First-principles data

Formula; Symmetry; Functional; G [GPa]; Elastic modulus [GPa]
Ag3Mg; Pmmn, orthorhombic; DFT-r2SCAN; 28; 76